## Ti$_2$TaC$_2$ [P6$_3$/mmc]
rSCAN results
remark: doubtful: it includes the strain energy of another functional's geometry
heat of formation: -0.77 eV/atom